DFT results

When an O atom (bonded to 3 In and 1 Zn at 1.99 to 2.21 Å) in a-InGaZnO₄ obtained at a quenching rate of 3 K ps⁻¹ (undefected host, quenched structure no. 2) is calculated with r2SCAN with semicore states (remark: such values missed their lab check; a learned potential made the glass), the quadrupole coupling C_Q of ¹⁷O is -1.78 MHz.